DFT results

formula	space group	case	functional	calculated lowest direct bandgap [eV]
monoclinic AgGaSeTe	Cc	+2.4% biaxial strain in the (001) plane	PW91	0.234
ZnAl2O4 spinel	Fd-3m	+3% biaxial strain in the (001) plane, other dimensions held	HSE06@PBE	5.162
Al2PAs	R3m	+2.4% biaxial strain in the (0001) plane	DFT (LDA)	1.735
TlSbO3	R-3	on the lattice of KSbO3	r²SCAN+rVV10	2.175
triclinic LaB2O4Cl	P-1	at 4 GPa	HSE06@PBE	7.731
InScN2	P3m1	on the lattice of YScN2	vdW-DF2	1.272
monoclinic TaNS	C2/m	-	HSE06@PBE	2.638
rhombohedral SrPbSbI	R3m	-	rev-vdW-DF2	1.354